First-principles data

InGaZnO4 (amorphous, low density, 5.24 g/cm³), In atom (neighbours O at 2.09, 2.10, 2.10, 2.14 and 2.23 Å; nearest metal Zn at 2.93 Å; 3.35 Å from the defect) at interstitial H (charge 0; as H on metal; nearest metals Zn at 1.8 Å, Ga at 3.1 Å, Zn at 3.2 Å, In at 3.2 Å and In at 3.3 Å) by r2SCAN meta-GGA (remark: a learned potential made the glass; this form is never the stable one in HSE06) → s-like net spin within the atom's PAW radius -0.001 electrons, p contribution to the atom's net spin in its projector augmented-wave (PAW) sphere -0.001 electrons, d contribution to the atomic spin moment inside the PAW sphere 0.000 electrons
clean m-HfO2(-111), etch step CCl4(g) → CCl3 (near the surface, with no covalent bond to it) + Cl (on 1 Hf), where the CCl3 is held as a cation (CCl4 breaking its C-Cl bond), 1.31 nm² cell by transition-state theory on RPBE//r²SCAN+rVV10 (remark: not checked against measurements; the saddle may be that of another motion) → log10 of the reaction rate per free site (s⁻¹) from the gas at 1 Torr and 25 °C -21.6, log10 of the reaction rate per free site (s⁻¹) from the gas at 1 Torr and 250 °C -11.6, log10 of the reaction rate per free site (s⁻¹) from the gas at 1 Torr and 600 °C -6.1
brookite TiO2, stress-free by GGA-PBEsol (remark: the same calculation in r2SCAN+rVV10 missed its lab check; these methods wrongly put other TiO2 phases below rutile; the brookite cell's phonons weren't tested) → total energy with respect to the rutile phase -41.3 meV per formula unit
the gas-phase reaction SiMe2(NMe2)2 + NH3 → SiMe(NH2)(NMe2)2 + CH4 by CCSD(T)//PBE0-D3(BJ) → reaction enthalpy ΔHr at T = 298 K -67.8 kJ/mol
(Gd, Ce)-codoped HfO2 in the antipolar Pbca structure (12.5% and 6.25% cation substitution, respectively, with compensating vacancies at 3.12% of O sites), stress-free, one quasi-random Hf26Gd4Ce2O62 cell by r²SCAN+rVV10 → Q_Bader(Gd), mean 2.21 e, Q_Bader(Hf), mean 2.72 e, Q_Bader(Ce), mean 2.40 e, Q_Bader(O), mean -1.36 e
clean GaP(110) surface, reaction PH3(g) → PH2* + H* (dissociative adsorption; PH2 goes to the Ga atom and H to the P atom) at two bonded surface atoms (bare Ga and bare P), 1.25 nm² cell by r²SCAN+rVV10 (remark: charges from the smooth valence density) → total Bader charge of the atoms that came from the gas (at the transition state) -0.08 e, total Bader charge of the atoms that came from the gas (with the products adsorbed) -0.68 e
La–Sc co-doped polar o-phase HfO2 (Pca2_1) with La on 3.12% and Sc on 3.12% of cation sites, compensated by vacancies on 1.56% of O sites, stress-free, one quasi-random Hf30LaScO63 cell, single domain, axis 1 the long one and 3 along the polarization as counted from fluorite by r2SCAN meta-GGA (remark: not checked against measurements) → piezoelectric modulus d33 -1.7 pm/V, piezoelectric modulus d31 -3.3 pm/V, piezoelectric modulus d32 -2.4 pm/V, piezoelectric modulus d15 -3.5 pm/V, piezoelectric modulus d24 5.9 pm/V, thin-film piezoelectric coefficient d33,f along c, substrate-clamped -3.37 pm/V
bare TiN(100), reaction Ru(PhEt)(Et-chd) → Ru(PhEt)* + Et-chd* (Ru(PhEt)(Et-chd) = (1-ethyl-1,4-cyclohexadiene)(ethylbenzene)ruthenium) at a full inhibitor layer of butanethiol (bound by BuSH → C4H9S* + ½ H2; 5.6 per nm²), less one molecule per cell,, 1.78 nm² cell, gas at 10 Pa by transition-state theory on optB88-vdW//r²SCAN+rVV10 (remark: not checked against measurements; a structure isn't fully relaxed; from a constrained structure, not a true saddle; the reference layer relaxed to a lower form; with estimated vibrations) → log10 of the rate constant from the adsorbed state in s⁻¹ at 250 °C -31.7
gas-phase dissociation NtBu → (CH3)2CN + CH3, parent molecule: tert-butylnitrene by r²SCAN-D4//ωB97X-D3(BJ) (remark: not checked against measurements) → dissociation energy at 0 K 0.61 eV
the aqueous conversion of [TiO(C4H2O4)(H2O)3] (distorted octahedral, singlet, ligand bound by 2 carboxyl O) to [TiO(C4H2O4)(H2O)2] (square pyramidal, singlet, ligand bound by 2 carboxyl O), balanced by liquid water; ligand, in any protonation state: maleate by PBE0-D3(BJ)/SMD//B3LYP-D4 with no outer waters (remark: not checked against measurements) → ΔG° at 25 °C 3.4 kJ/mol
amorphous indium gallium oxide with an atomic In:Ga ratio of 3:1, Ga atom (neighbours O at 1.83, 1.84 and 1.88 Å; nearest metal In at 3.14 Å; 1.79 Å from the defect) with the most spin in its sphere at an O vacancy (charge +1; the missing O was bonded to 2 In and 1 Ga; nearest metals Ga at 1.8 Å, In at 2.1 Å, In at 2.7 Å, In at 2.9 Å and In at 3.7 Å) by r2SCAN meta-GGA (remark: not checked against measurements; a learned potential made the glass; this method's Ga and In couplings were 30 to 70% too small in two measured radicals; the isotropic part lacks core polarization; this form is never the stable one in HSE06) → isotropic hyperfine coupling a_iso of gallium-69 1781 MHz, principal value of A(⁶⁹Ga) with the smallest magnitude 1713 MHz, gallium-69 principal hyperfine parameter A of intermediate magnitude 1715 MHz, ⁶⁹Ga hyperfine coupling Azz (largest-magnitude principal value) 1915 MHz
bare CoSi2(111), ending in a Si-Co-Si trilayer versus amorphous HfO2 with 6.7 OH per nm², initial uptake of MoO2Cl2 with no inhibitor, precursor at 10 Pa by transition-state theory on rev-vdW-DF2//r²SCAN+rVV10 (no better than guessing on published processes) (remark: this method missed its lab check on sticking probabilities; first steps on ideal surfaces, not a film's selectivity; one patch of a glass that a learned potential made; the limits are for a further step that takes 1 s or no time; this approach missed its lab check on selectivity; uptake on CoSi2(111) may be too high) → lower limit of lg(r_CoSi2(111)/r_HfO2) at 550 °C -3.3, upper limit of lg(R_CoSi2(111)/R_HfO2) at T = 550 °C 0.4
amorphous SiO2 with 4.1 F per nm², etch step (*O)2SiF2 + FNO(g) → (*O)SiF3 + *ONO (FNO breaking the Si-O back bond), at the Si that starts bonded to F at 1.56, F at 1.58, O at 1.60 and O at 1.61 Å, whose 1.61 Å bond breaks, 1.45 nm² cell by r²SCAN+rVV10 (remark: one patch of a glass that a learned potential made; one site of one small amorphous model; the surface is metastable, as it has a lower form) → vibrational zero-point correction to ΔE‡ with respect to the pre-reaction adsorption complex 0.01 eV, zero-point correction to the barrier measured from the separated reactants 0.03 eV, zero-point energy term in the adsorption energy of the pre-reaction complex 0.02 eV, vibrational zero-point correction to the product energy with respect to the infinitely separated reactants 0.03 eV
*CHC(O)CH2O → *CHC(O)CHO + *H over Cu(111) by optB88-vdW//rev-vdW-DF2 (remark: the same calculation in rev-vdW-DF2 missed its lab check) → transition-state energy relative to the adsorbed reactant 1.17 eV
Ir(111), with a quarter layer of O in fcc hollows (2×2), C atom (bonded to 3 H and O) of intact adsorbed MeOH, coverage 0.98 per nm² by RPBE ΔSCF on r²SCAN+rVV10 geometries (remark: not checked against measurements) → core-level C 1s binding-energy shift (relative to C bonded to 3 H and O in gaseous MeOH, after adding the adsorbate-free surface's work function) -0.91 eV
non-crystalline In–Ga–Zn oxide with [In]:[Ga]:[Zn] = 1:4:1, O atom (bonded to 2 In and 1 Ga; 2.69 Å from the defect) at an O vacancy (charge 0; the missing O was bonded to 1 In and 2 Ga; nearest metals Ga at 1.3 Å, Ga at 1.6 Å, In at 2.2 Å, In at 3.4 Å and Ga at 3.4 Å) by HSE06 on r²SCAN geometries (remark: such values missed their lab check; a learned potential made the glass) → nuclear quadrupole coupling constant C_Q of ¹⁷O 5.49 MHz
the reaction AlH2(Cp)* → AlH(Cp)* + H* on Al/Rh-terminated RhAl(110) by harmonic transition-state theory on rev-vdW-DF2 (remark: this method missed its lab check on barriers) → log10(k1/s⁻¹), forward step, T = 200 °C 12.8, log10(k1/s⁻¹), forward step, T = 300 °C 12.8, log10(k1/s⁻¹), forward step, T = 400 °C 12.9, log10 of the site-normalized backward rate constant in s⁻¹ at unit coverages, 300 °C 12.5, log₁₀ of the surface reaction probability per collision from the gas phase at 300 °C 0.0
an isolated pair of neutral C and Pb atoms, lowest electronic state found, relative to the separate atoms by scalar-relativistic ωB97M-V (remark: not checked against measurements) → interaction energy at a separation of 0.2 Å 7786.1 eV, interaction energy at a separation of 0.25 Å 4850.6 eV, interaction energy at a separation of 0.3 Å 3181.0 eV, interaction energy at a separation of 0.35 Å 2154.0 eV, interaction energy at a separation of 0.4 Å 1511.8 eV, interaction energy at a separation of 0.45 Å 1094.5 eV
tetragonal (P42/nmc) Hf0.5Zr0.5O2 co-doped with 6.25 at.% La and 6.25 at.% Ta (cation basis), clamped to the polar phase's (001) plane at 0% biaxial strain, in its own lowest orientation, one quasi-random Hf14Zr14La2Ta2O64 cell by r2SCAN meta-GGA (remark: the same calculation in r2SCAN+rVV10 missed its lab check; the tetragonal cell is distorted, and is tetragonal only on average; the atoms moved further after the cell was relaxed, which leaves some stress) → tr(ε^S)/3 (static, relative) 49.2, static relative permittivity perpendicular to the film plane, strain held fixed, 4-fold axis lying in the plane 64.4, lowest principal static κ at fixed strain 20.5, intermediate principal static dielectric constant (strain-clamped) 58.8, largest principal static dielectric constant at fixed strain 68.2
aqueous reaction Si(NHSiH3)(NH2)2-NH2 + F⁻ (Si–N cleavage, SiN_x cluster model), 3 further explicit waters, etchant at 1 mol/L, associative path by LC-ωPBE-D3(BJ)/SMD//B3LYP-D4 (remark: this method missed its lab check; the change with temperature is unreliable; ωB97M-V's Si-N barriers are far below those from measured etch rates) → log10 k (Eyring, per bond, k in s⁻¹, 80 °C, 1 M etchant) -0.1
gaseous C6H18Ge2S (SMILES [CH3][Ge]([CH3])([CH3])[S][Ge]([CH3])([CH3])[CH3]), from the crystal with space group C2/c, 2 formula units per primitive cell, hypothetical packing copied from the Si analogue by rev-vdW-DF2 → dipole moment magnitude 1.93 D, lowest harmonic wavenumber 46 cm^-1, mean Ge-S bond length 2.250 angstrom, mean Ge-C bond length 1.963 angstrom
clean AlN(10-10) surface, reaction NH3(g) → NH2* + H* (dissociative adsorption; NH2 goes to the Al atom and H to the N atom) at two bonded surface atoms (bare Al and bare N), 1.23 nm² cell by ωB97M-V//r²SCAN+rVV10 (remark: r2SCAN+rVV10 missed its lab check on barriers) → Ea (relative to the adsorbed state) 0.87 eV, ETS − E(separated reactants) -1.03 eV, activation energy for the back reaction 1.50 eV
reaction MoCp(NO)* → Mo(Cp)* + NO* on Mo(110) by RPBE//rev-vdW-DF2 (remark: this method puts whole depositions too far uphill) → ΔEr (each adsorbed species calculated separately) 0.58 eV
amorphous Al2O3 with 7.2×10¹⁴ OH/cm², methoxo(methyl)bis(methylcyclopentadienyl)hafnium adsorbed, 2.22 nm² cell, gas at 10 Pa by transition-state theory on optB88-vdW//r²SCAN+rVV10 (remark: not checked against measurements; includes a rearrangement of the surface; one patch of a glass that a learned potential made; the slab has a lower form) → log10 θeq of the intact molecule at 250 °C, neglecting reactions -5.3
one Rh atom on a free-standing graphene monolayer with a divacancy and 4 substitutional N at its rim by HSE06+rVV10 on r²SCAN+rVV10 geometries (remark: the same calculation in r2SCAN+rVV10 missed its lab check) → E_bind at the most favourable binding site, free-atom reference, positive when bound 6.90 eV, relative energy of the deepest site (zero: adatom on pristine sheet) -5.63 eV
an O vacancy with added Cl near the interface of amorphous SiO2 on amorphous InGaZnO4 (model 2), 1.3 Å into the amorphous InGaZnO4 from interface 2 by r2SCAN meta-GGA (remark: one site in one model; a lower structure may be missing; not checked against measurements) → passivation reaction energy referenced to Cl2 molecules, with the Fermi level at mid-gap of amorphous InGaZnO4 (negative = exothermic) -0.95 eV, ΔE_pass for HCl → passivated defect + 1/2 H2, EF at midgap of a-InGaZnO4 (negative = exothermic) 0.02 eV
ZrCp(NMe2)3 adsorbed on bare Rh(111), coverage 1.01 per nm², intact by rev-vdW-DF2 (remark: the same calculation in r2SCAN+rVV10 missed its lab check) → E_ads (negative for stable adsorption) -3.06 eV
Si substituting for Al at the Σ3 (112)[1-10] symmetric tilt grain boundary in L12 Al3Sc, 0.61 solute atoms per nm² by LAK + Landauer transport (remark: the same calculation in r2SCAN missed its lab check on pure metals' clean boundaries; may not be converged) → RA_doped − RA_clean -0.010 fΩ m², specific resistance 1.77 fΩ m², mean electron reflectivity 49.8 %, specific Landauer conductance (per unit area) 0.2818 ×10¹⁵ S/m²
perovskite BaTiO3, (001) film at -1% biaxial strain, space group Cm, pseudocubic axes a ≤ b by r²SCAN+rVV10 (remark: this method missed its lab check; functionals give different space groups; the cell is polar, so this may be a frozen ferroelectric's response; r2SCAN+rVV10 missed a lab check of how strain shifts anatase's soft mode) → soft phonon frequency for polarization along a 139 cm^-1, b-axis soft-mode frequency 139 cm^-1, wavenumber of the soft transverse optical phonon polarised along c 165 cm^-1, a-axis soft-mode contribution normalized to the a-axis ionic dielectric constant 0.58, fractional soft-mode contribution to ε_ion along b 0.62, soft-mode dielectric strength normalised to the sum over all polar phonons (E ∥ c) 0.31
rock-salt MgO with 4 Be for Mg in 16 formula units, lowest arrangement found, stress-free by HSE06 on r²SCAN+rVV10 geometries (remark: not checked against measurements) → total energy referenced to 0.75 NaCl-type MgO plus 0.25 wurtzite-type BeO 239.7 meV per formula unit
amorphous indium gallium oxide with an atomic In:Ga ratio of 1:1, O atom (neighbours Ga at 1.87 Å (which has 3 O), Ga at 1.94 Å (5 O), In at 2.27 Å (5 O); 3.38 Å from the defect) at an O vacancy (charge +1; the missing O was bonded to 1 In and 2 Ga; nearest metals Ga at 1.9 Å, Ga at 2.0 Å, In at 2.5 Å, In at 2.9 Å and Ga at 3.2 Å) by HSE06 on r²SCAN geometries (remark: not checked against measurements; a learned potential made the glass; it may ionize in a larger cell; this form is never the stable one in HSE06) → oxygen-17 isotropic hyperfine coupling (HFC) -37.1 MHz, smallest-magnitude principal component of the oxygen-17 hyperfine interaction -25.2 MHz, principal ¹⁷O hyperfine coupling constant of intermediate magnitude -25.7 MHz, ¹⁷O HFC tensor principal value of greatest magnitude -60.5 MHz
electron-induced loss of a singly charged sulfur cation from gas-phase TaS2 leaving neutral TaS and 2 free electrons by ωB97M-V//ωB97X-D3(BJ) (remark: not checked against measurements; a ground state's spin is unsure) → Eth (thermochemical, 0 K) 15.45 eV